First-principles data

[HSE06] baddeleyite (ZrO2), (Ge_Zr + Si_Zr) complex, charge-state-specific ground-state geometry (remark: not checked against measurements): relaxation volume (charge state +1, electron reservoir at the VBM) = -2.4 Å³, relaxation volume for q = +1, EF at the CBM = -3.0 Å³
[HSE06] V_O defect in the interface region of Al2O3 on In0.5Ga0.5As(110), 4.2 Å into the amorphous Al2O3 from interface 2, the lower (110) face of In0.5Ga0.5As against Al2O3, at a site bonded to 3 Al (remark: one site in one model): net spin magnetic moment in charge state 0 = 0.00 μ_B, d_min(Al–Al) across the vacancy, q = 0 = 2.69 angstrom
[PBE0-D3(BJ) on r2SCAN+rVV10 geometries] amorphous-phase SnO2, reaction Sn-O + HBr → Sn-Br + H-O of one molecule with one Sn-O bond, for one 1.93 Å Sn–O bond chosen for its low-energy transition state, attacked Sn coordinated by 5 O, leaving O by 2 Sn, Sn–O–Sn angle 128° (remark: the same calculation in r2SCAN+rVV10 missed its lab check on reaction energies; a learned potential made the glass; the search is unsure in glasses with a metal; the molecule falls apart with no barrier; the attacked bond doesn't fully break): ΔEr with respect to the isolated gas molecule and the empty glass host (exothermic if < 0) = -0.02 eV
[RPBE//rev-vdW-DF2] N2O adsorbed on Mo(110) precovered with 2.3 acac per nm², 1.75 nm² cell, acac: acetylacetonate (remark: the same calculation in rev-vdW-DF2 missed its lab check on clean surfaces; the layer rearranges into a higher form than its reference, and a lower one may exist; an adsorbed state may be short-lived; it may split as it lands; the layer has a lower arrangement that the search missed): ΔE_ads (negative for stable adsorption) = -1.52 eV
[RPBE//rev-vdW-DF2] reaction Si3H8* + Cl* → SiH3SiH2SiH2* + HCl* on Si-terminated tetragonal MoSi2(112) precovered with 8.1 Cl per nm², supercell area of 1.24 nm² (remark: the layer has a lower arrangement that the search missed; the barrier may be too high, as the path starts above the reactants' lowest state; the surface itself rearranges; the layer rearranges into a higher form than its reference, and a lower one may exist; may include a further rebuilding of the surface): change in apparent activation energy relative to the clean surface, both measured from the gas phase = 2.89 eV
[LAK on r2SCAN geometries] P-4m2 phase of GaAlAs2 with beryllium substituted for 3.12% of its aluminum atoms (3.4×10²⁰ dopants per cm³), neutral dopants arranged periodically in an ordered alloy, fixed undoped r2SCAN cell, without spin-orbit interaction (remark: not checked against measurements): free-hole density normalized to the dopant density (p/N_dop) = 1
[PBEsol ΔSCF on r2SCAN geometries] alpha-BeO, (B_Be + V_O) complex, charge +1, atom: Be with 3 O at 1.61 to 1.63 Å, 1.7 Å from the defect (remark: such values missed their lab check, which had only other elements): Be 1s BE shift vs. pristine crystal = 0.50 eV
[HSE06] interstitial Cu near the interface of amorphous HfO2 on amorphous In3GaZn2O8, 0.5 Å into the amorphous In3GaZn2O8 from interface 2, bonded to 4 O + 1 Zn at charge +3, bonded to 2 O + 1 Zn at charge +1 (remark: one site in one model): net spin magnetic moment in charge state +2 = 1 μ_B, shortest bond length of the Cu atom, to O, charge state +2 = 1.850 angstrom, IAO partial charge on Cu (charge state +2) = 1.26 e, largest Hirshfeld atomic magnetic moment, on Cu, in charge state +2 = 0.71 μ_B
[r2SCAN] an O vacancy near the interface of SiO2 on Si(110), 2.6 Å into the amorphous SiO2 from interface 2, at a site bonded to 2 Si (remark: one site in one model; the carrier is trapped on other atoms nearby; its rebonding leaves an atom further out short of a bond; the same calculation in HSE06 missed its lab check): effective electron correlation energy, U_eff, of the defect in charge state +1 = -1.17 eV
[HISS + transition-state theory with a kT/h prefactor] SiO2 on Si0.5Ge0.5(001) strained to Si, Si dangling bond (backed by two Si and one Ge, a centre of the Pb family) near the interface, 0.9 Å into the Si0.5Ge0.5 from interface 1, total charge 0, reaction: Si• + NH3 → Si-NH2 + H (remark: one path at one site in one model; the bonds that change differ from those named; the released atom ends up bonded, not free; may include a change elsewhere in the stack; the products have a lower arrangement; not checked against measurements): log10 kr (s⁻¹, ZPE-corrected, T = 125 °C) = 3.9, log10 kr (s⁻¹, ZPE-corrected, T = 400 °C) = 7.8
[PBEsol on r2SCAN geometries] Ti2AlN (space group P6_3/mmc), Nb_i (remark: not checked against measurements; it pushes an atom of Al off its site): dissolution energy of Nb, referenced to bulk Nb = 3.45 eV
[PBEsol] hydroxylated α-cristobalite SiO2(101) (single silanols, 4.9 OH/nm²), band of the O-H stretch of OH bonded to Ru (one mode per cell) at the reacting site after the step O-Ru(C5H5)(CO)2* + H2O → O-Ru(OH)(CO)2* + CpH (earlier: RuCpEt(CO)2 binds at O-H and loses Et as C2H6), 1.6 nm² surface cell (remark: such values missed their lab check in r2SCAN+rVV10; the product may have lower forms): vibrational frequency in the harmonic approximation = 3716 cm⁻¹
[r2SCAN on r2SCAN+rVV10 geometries] bare cubic TaN(100), distorted, intact adsorbed C2H4, coverage 0.65 per nm² (remark: the thin slab distorts; the surface is metastable, as it has a lower form): surface work function in the presence of the adsorbate = 3.52 eV
[r2SCAN+rVV10//rev-vdW-DF2] Al(C2H5) on the Al/Cu-terminated η2-CuAl(001) surface, with a the longest and b the shortest cell axis (remark: the same calculation in rev-vdW-DF2 missed its lab check): formation energy relative to Al(s), CH4(g) and H2(g) = 1.33 eV
[r2SCAN with semicore states] amorphous In-Zn oxide (In:Zn = 1:1), In atom (bonded to 5 O at 2.07 to 2.24 Å), defect-free, quenched sample 6 (remark: such values missed their lab check, which had only other elements; a learned potential made the glass): ¹¹⁵In NMR quadrupolar coupling parameter C_Q = -184 MHz
[transition-state theory on HSE06-D3(BJ)//r2SCAN+rVV10 with a CCSD(T) cluster correction] β-Si3N4(0001) slab capped with 6.0 NH2/nm² and 6.0 NH/nm², etch step (*N)2(*NH)Si(OH) + HCl(g) → (*N)2(*NH)SiCl + H2O(g) (HCl replacing OH), cell area 1.50 nm² (remark: r2SCAN+rVV10 missed its lab check on barriers; a higher saddle may lie on the way; a proton is already shared or passed in the adsorbed state): log10 of the forward rate constant (s⁻¹) at 25 °C, starting from the adsorbed reactant = -28.6, log10 of the forward rate constant (s⁻¹) at 250 °C, starting from the adsorbed reactant = -10.6, log10 of the forward rate constant (s⁻¹) at 600 °C, starting from the adsorbed reactant = -0.9